First-principles data

1. amorphous In-Ga-Zn-O (In:Ga:Zn = 1:3:2), Ga atom (bonded to 5 O; to 4 O without the defect; 3.57 Å from the defect) at an O vacancy holding one H (charge -1; as H on metal; the missing O was bonded to 1 In, 1 Ga and 2 Zn; nearest metals Ga at 1.5 Å, Zn at 1.9 Å, Zn at 2.6 Å, In at 2.7 Å and Ga at 3.6 Å): r²SCAN (remark: not checked against measurements; a learned potential made the glass; it may ionize in a larger cell; metals trap two of the electrons, and in HSE06 such forms are almost never as stable as charge +1; without the cell's charged background, about 0.2 eV higher per unit of positive charge; with the core hole its sign may differ) initial-state Ga 1s binding-energy shift (relative to its element's mean in the defect-free film) 0.25 eV, initial-state Ga 1s binding-energy shift (relative to the same atom without the defect) -0.45 eV
2. amorphous InGaZnO4, Ga atom (bonded to 4 O; 2.98 Å from the defect) at an O vacancy holding one H (charge +1; as H on metal; the missing O was bonded to 1 In and 2 Zn; nearest metals Zn at 2.0 Å, In at 2.1 Å, Zn at 2.3 Å, Ga at 2.8 Å and Ga at 3.0 Å): r²SCAN (remark: not checked against measurements; a learned potential made the glass; without the cell's charged background, about 0.2 eV higher per unit of positive charge; with the core hole its sign may differ) initial-state Ga 1s binding-energy shift (relative to its element's mean in the defect-free film) 0.21 eV, initial-state Ga 1s binding-energy shift (relative to the same atom without the defect) 0.07 eV
3. amorphous In-Ga oxide (In:Ga = 1:2), Ga atom (bonded to 5 O and 1 H; to 5 O without the defect; 1.84 Å from the defect) at an O vacancy holding one H (charge -1; as H on metal; the missing O was bonded to 2 In and 2 Ga; nearest metals Ga at 1.9 Å, Ga at 2.4 Å, In at 2.5 Å, In at 2.6 Å and In at 2.7 Å): r²SCAN (remark: not checked against measurements; a learned potential made the glass; metals trap two of the electrons, and in HSE06 such forms are almost never as stable as charge +1; without the cell's charged background, about 0.2 eV higher per unit of positive charge; with the core hole its sign may differ) initial-state Ga 1s binding-energy shift (relative to its element's mean in the defect-free film) -0.11 eV, initial-state Ga 1s binding-energy shift (relative to the same atom without the defect) 0.13 eV
4. amorphous In-Ga-Zn oxide (In:Ga:Zn = 1:1:4), Ga atom (with a share of the trapped electrons; neighbours O at 1.84, 1.86 and 1.90 Å; nearest metal Zn at 2.51 Å; 1.63 Å from the defect) at an O vacancy (charge 0; the missing O was bonded to 1 Ga and 2 Zn; nearest metals Zn at 1.5 Å, Ga at 1.6 Å, Zn at 1.8 Å, Zn at 3.4 Å and In at 3.6 Å): r²SCAN (remark: not checked against measurements; a learned potential made the glass; with the core hole its sign may differ) initial-state Ga 1s binding-energy shift (relative to its element's mean in the defect-free film) -0.08 eV, initial-state Ga 1s binding-energy shift (relative to the same atom without the defect) 0.45 eV
5. amorphous In-Ga-Zn-O (In:Ga:Zn = 2:2:1), Ga atom (bonded to 4 O; 2.68 Å from the defect) at interstitial H (charge -1; as H on metal; nearest metals In at 1.8 Å, In at 1.9 Å, Ga at 2.7 Å, Ga at 3.2 Å and In at 3.4 Å): r²SCAN (remark: not checked against measurements; a learned potential made the glass; usually not the lowest form at this charge; without the cell's charged background, about 0.2 eV higher per unit of positive charge; with the core hole its sign may differ) initial-state Ga 1s binding-energy shift (relative to its element's mean in the defect-free film) -0.63 eV, initial-state Ga 1s binding-energy shift (relative to the same atom without the defect) -0.11 eV
6. amorphous In-Ga-Zn-O (In:Ga:Zn = 2:1:1), Ga atom (bonded to 5 O; 2.41 Å from the defect) at interstitial H (charge -1; as a hydroxyl; nearest metals Ga at 2.4 Å, Ga at 2.7 Å, In at 2.7 Å, Ga at 2.8 Å and Ga at 3.1 Å): r²SCAN (remark: not checked against measurements; a learned potential made the glass; the structure isn't a minimum in HSE06; it may ionize in a larger cell; metals trap two of the electrons, and in HSE06 such forms are almost never as stable as charge +1; without the cell's charged background, about 0.2 eV higher per unit of positive charge; with the core hole its sign may differ) initial-state Ga 1s binding-energy shift (relative to its element's mean in the defect-free film) 0.18 eV, initial-state Ga 1s binding-energy shift (relative to the same atom without the defect) -0.08 eV
7. amorphous In-Ga-Zn-O (In:Ga:Zn = 4:1:1), Ga atom (bonded to 4 O; 3.09 Å from the defect) at interstitial H (charge -1; as H on metal; nearest metals Zn at 1.7 Å, Ga at 1.7 Å, Zn at 2.3 Å, Zn at 2.7 Å and Ga at 3.1 Å): r²SCAN (remark: not checked against measurements; a learned potential made the glass; usually not the lowest form at this charge; without the cell's charged background, about 0.2 eV higher per unit of positive charge; with the core hole its sign may differ) initial-state Ga 1s binding-energy shift (relative to its element's mean in the defect-free film) -0.03 eV, initial-state Ga 1s binding-energy shift (relative to the same atom without the defect) 0.09 eV
8. amorphous In-Ga-Zn-O (In:Ga:Zn = 4:2:3), Ga atom (bonded to 4 O and 1 H; to 4 O without the defect; 1.97 Å from the defect) at interstitial H (charge -1; as H on metal; nearest metals In at 1.9 Å, Ga at 2.0 Å, Ga at 2.1 Å, Ga at 2.8 Å and Zn at 3.4 Å): r²SCAN (remark: not checked against measurements; a learned potential made the glass; usually not the lowest form at this charge; without the cell's charged background, about 0.2 eV higher per unit of positive charge; with the core hole its sign may differ) initial-state Ga 1s binding-energy shift (relative to its element's mean in the defect-free film) 0.14 eV, initial-state Ga 1s binding-energy shift (relative to the same atom without the defect) 0.01 eV